- bare (-111) surface of monoclinic HfO2, I atom (in I3Si; bonded to Si, and to Hf of the surface; one of 2 alike) of reacted SiI4 (split into I3Si (on Hf and O) and I (on Hf)), surface coverage 0.76 nm⁻²: HSE06 ΔSCF on r2SCAN+rVV10 geometries (remark: not checked against measurements; other products may be lower) I 3d5/2 binding energy shift relative to I bonded to Si in gas-phase SiI4 -0.53 eV
- (111)-oriented TiN with one NH on every N site of the next growth layer, I atom (no bond to the surface; accepting 3 H bonds from N; one of 2 alike) of reacted SiH2I2 (split into SiH2 (on N) and 2 × I (with no bond to the surface)), surface coverage 1.08 nm⁻²: PBEsol ΔSCF on r2SCAN+rVV10 geometries (remark: not checked against measurements; an idealized termination; other products may be lower; a charge-transfer final state, so the main line may lie higher) I 3d5/2 binding energy shift relative to I bonded to Si in gas-phase SiH2I2 (work function of the adsorbate-free surface added) -6.21 eV
- bare CoSi2(111), ending in a Si-Co-Si trilayer, I atom (bonded to Co and Si of the surface) of reacted TiI4 (split into I3Ti (on Co and Si) and I (on Co and Si)), coverage 0.91 per nm²: RPBE ΔSCF on r2SCAN+rVV10 geometries (remark: not checked against measurements; other products may be lower) core-level I 3d5/2 binding-energy shift (relative to I bonded to Ti in gaseous titanium tetraiodide, after adding the adsorbate-free surface's work function) -1.49 eV